Computed values

Compound & Space group & System & Method & Remark & Result \\
\hline
Ge6 Mo2 W1 (010) surface & Immm, No. 71 & 8.2-Å-thick slab & HSE06 hybrid DFT & - & D(E) averaged from about 0.2 eV below to about 0.2 eV above EF 0.412 states/eV per atom \\
θ-CuGa₂ (001) surface & - & 5.8-Å-thick slab & DFT-LDA & - & D(E) averaged from about 0.2 eV below to about 0.2 eV above EF 0.483 states/eV per atom \\
La1 N1 Ni1 Si1 (100) surface & P4/nmm, No. 129 & 3.8-Å-thick slab & DFT-LDA & - & D(E) averaged from about 0.2 eV below to about 0.2 eV above EF 0.350 states/eV per atom \\
Bi5 In1 Mg6 (010) surface & P1̄, No. 2 & 6.5-Å-thick slab & vdW-DF-cx & - & D(E) averaged from about 0.2 eV below to about 0.2 eV above EF 0.332 states/eV per atom \\
Mo4 Nb1 W5 (110) surface & P4/mmm, No. 123 & 4.5-Å-thick slab & HISS & - & D(E) averaged from about 0.2 eV below to about 0.2 eV above EF 0.882 states/eV per atom \\
B2 Co2 Nb1 (010) surface & Cmc2₁, No. 36 & 4.7-Å-thick slab & DFT (PBEsol) & - & D(E) averaged from about 0.2 eV below to about 0.2 eV above EF 0.832 states/eV per atom \\
Mn2 S4 V1 & C2/m, No. 12 & - & HSE06 hybrid DFT & - & D(E) averaged from about 0.2 eV below to about 0.2 eV above EF 0.233 states/eV per atom; spin polarization P close to the Fermi level 100 %; largest on-site spin moment 4.313 μB \\
Mg1 Sc2 Se1 & R3̄m, No. 166 & - & r2SCAN+D3(BJ)-ATM & - & D(E) averaged from about 0.2 eV below to about 0.2 eV above EF 0.719 states/eV per atom; avg. Fermi velocity vF 3.223 10⁵ m/s \\
Ba1 Ca1 Zn1 & - & (100)-oriented film, ~14 Å thick, indexed on the ordered crystal's axes, outermost Ca replaced by Cd & DFT (PBEsol) & - & D(E) averaged from about 0.2 eV below to about 0.2 eV above EF 1.007 states/eV per atom \\
Ni1 Rh1 Si4 (112̄0) surface & R3̄m, No. 166 & 5.8-Å-thick slab & HSE06 hybrid DFT & - & D(E) averaged from about 0.2 eV below to about 0.2 eV above EF 0.352 states/eV per atom \\
C2 Te1 Y4 & - & (112̄0)-oriented film, around 7 Å in thickness, indices relative to the ordered structure's axes & DFT-LDA & - & D(E) averaged from about 0.2 eV below to about 0.2 eV above EF 0.330 states/eV per atom \\
CaCd2 & P63/mmc & (10-10) surface, 5.1 Å film & v2-sregTM & doubtful & D(E) averaged from about 0.2 eV below to about 0.2 eV above EF 0.747 states/eV per atom \\
Ca3Al2Si2 & Immm & - & optPBE-vdW & - & D(E) averaged from about 0.2 eV below to about 0.2 eV above EF 0.280 states/eV per atom \\
Co1 La1 Sb2 & P4/nmm, No. 129 & - & HISS & - & D(E) averaged from about 0.2 eV below to about 0.2 eV above EF 0.258 states/eV per atom; spin polarization P close to the Fermi level 7.04 %; largest on-site spin moment 1.933 μB \\
Cu4 Ga1 Te5 & R3m, No. 160 & - & DFT (PBEsol) & - & D(E) averaged from about 0.2 eV below to about 0.2 eV above EF 0.549 states/eV per atom; Hill shear modulus 9.50 GPa; E_VRH 27.10 GPa; C11 79.91 GPa; C12 57.21 GPa; C13 48.65 GPa \\
Au1 In2 Pd1 (101̄0) surface & P3̄m1, No. 164 & 14.5-Å-thick slab & DFT (PBEsol) & - & D(E) averaged from about 0.2 eV below to about 0.2 eV above EF 0.381 states/eV per atom \\